With r²SCAN, we obtain for a (331)-oriented LiPt2Al surface (space group Fm-3m) a γ_surf of 1.5 J/m².

With r²SCAN, we obtain for a (001)-oriented BaLaNi2N2 surface (space group Pmc21) a γ_surf of 0.6 J/m².

Calculations on a (001)-oriented CsN3 surface (space group Pnma) with r2SCAN+rVV10 yield a γ_surf of 0.2 J/m².

With r2SCAN+rVV10, we obtain for the (213) surface of Cs2PdBr4 (space group I4/mmm) a γ_surf of 0.2 J/m².

With r2SCAN+rVV10, we obtain for the (100) surface of CrMn (space group Pm-3m) a γ_surf of 2.0 J/m².

With GGA-PBE, we obtain for the (311) surface of fluorite-type SnO2 (space group Fm-3m) a γ_surf of 0.5 J/m².

Calculations on a (311)-oriented Ba2PtAg surface (space group Fm-3m) with r²SCAN yield a γ_surf of 0.6 J/m².

With r2SCAN+rVV10, we obtain for a (0001)-oriented BaInGeH surface (space group P3m1) (remark: may be polar) a γ_surf of 0.7 J/m².

With r²SCAN, we obtain for a (10-10)-oriented B4AsP3 surface (space group P3m1) (remark: may be polar) a γ_surf of 1.9 J/m².

With r2SCAN+rVV10, we obtain for a (0001)-oriented Ra2CuO2I surface (space group R-3m) a γ_surf of 0.5 J/m².

With r2SCAN+rVV10, we obtain for a (111)-oriented TiPtSb surface (space group F-43m) a γ_surf of 1.0 J/m².

With GGA-PBE, we obtain for a (100)-oriented B2 YCd surface a γ_surf of 1.1 J/m².

With r2SCAN+rVV10, we obtain for a (201)-oriented Ba(OH)2 surface (space group Pnma) a γ_surf of 0.4 J/m².

Calculations on a (10-17)-oriented BaLaS2 surface (space group R-3m) with GGA-PBE yield a γ_surf of 0.6 J/m².

With r²SCAN, we obtain for a (0001)-oriented Li2Ac3Rh7 surface (space group R3m) a γ_surf of 0.9 J/m².

With r²SCAN, we obtain for a (001)-oriented Mg5Cu3Sb5 surface (space group I-4m2) a γ_surf of 0.4 J/m².

Calculations on a (101)-oriented AcInSi surface (space group Imma) with r²SCAN yield a γ_surf of 0.8 J/m².

Calculations on a (001)-oriented Hg5In2Te8 surface (space group P-4m2) with GGA-PBE yield a γ_surf of 0.0 J/m².

Calculations on a (11-20)-oriented SrPd5 surface (space group P6/mmm) with r²SCAN yield a γ_surf of 1.4 J/m².

With r²SCAN, we obtain for a (001)-oriented SrSF surface (space group I4/mmm) (different surface termination) a γ_surf of 1.6 J/m².

Calculations on the (0001) surface of BiCuTe2 (space group P3m1) with r2SCAN+rVV10 yield a γ_surf of 0.3 J/m².

With r2SCAN+rVV10, we obtain for a (100)-oriented Y3ScH surface (space group Pm-3m) a γ_surf of 1.1 J/m².

With r²SCAN, we obtain for a (102)-oriented SrPd2As2 surface (space group P4/mmm) a γ_surf of 0.7 J/m².

With r²SCAN, we obtain for a (212)-oriented RhPtGe surface (space group Pnma) a γ_surf of 1.7 J/m².